Calculated properties

r2SCAN+rVV10 run on otherwise hydrogen-terminated 4H-SiC(0001) surface with steps one bilayer high, reaction CH3Cl(g) → CH3* + Cl* (dissociative adsorption) at two neighbouring atoms of a step's edge (bare C and bare C), 2.62 nm² cell finished: length of the new C-C bond in the product = 1.57 Å, length of the new Cl-C bond in the product = 1.84 Å